HSEsol run on BaCrO4Sr(010) surface [P21/m, #11], 11.5 Å thick finished: net magnetic moment = 0.3 μB per atom
r²SCAN run on In2N4ScY [P2/m, #10], neutral N-site vacancy (next to 3 In, 2 Sc and 1 Y), supercell of 32 atoms (remark: doubtful) finished: net spin moment of the cell = 0.333 μB, largest spin moment on one atom = 0.034 μB
vdW-DF2 run on CuAl2-type FeSn2, Ti substituting for Fe, 12.5% Ti doping (remark: not the ground state) finished: density of states within about 0.4 eV of the Fermi level = 0.610 states/eV per atom, spin polarisation near the Fermi level = -22.72 %, net spin moment of the cell = 10.8 μB, largest spin moment on one atom = 1.933 μB
PET-OMat-S (machine-learned potential) run on Co2NiPd [I-4m2, #119] finished: volume = 12 Å³ per atom